First-principles data

Compound & Case & Functional & Remark & Isotropic hyperfine interaction with the ²⁹Si nucleus [MHz] & Anisotropic part b of the silicon-29 hyperfine interaction (where A∥ = a + 2b) [MHz] \\
\hline
c-silicon & Cr-Zn pair (Cr$_{\mathrm{i}}$–Zn$_{\mathrm{Si}}$), charge 0, spin 2, about Cs symmetry, nucleus: Si with 4 Si at 2.33 to 2.36 Å, 4.86 Å from the atom with the most spin, mean of 2 alike & PBEsol on HSE06 geometries & the isotropic part lacks core polarization & -8.59 & -0.61 \\